DFT results

| Formula | Symmetry | Case | Theory | Remark | Result |
|---|---|---|---|---|---|
| RbSr2BiO5 | Immm | - | r2SCAN | - | formation energy -2.11 eV per atom |
| SrMgPd2Ga | I-4m2 | - | HSE06 | doubtful: it includes the strain energy of another functional's geometry | formation energy -0.73 eV per atom |
| CaHf3N4 | P63/mmc | substitutional Zr impurity at the Hf site (site 1 of 2), 16.7% Zr-doped | r2SCAN | - | lattice constant a 3.233 Å; lattice constant c 21.76 Å; mean distance from the doped site to its 6 nearest neighbours 2.320 Å; change in volume per atom 0.547 % |
| Mg2ZnCdS4 | Cm | - | PBEsol | - | longitudinal speed of sound in a polycrystal 5.227 km/s; transverse speed of sound in a polycrystal 2.490 km/s; elastic Debye temperature 296.8 K |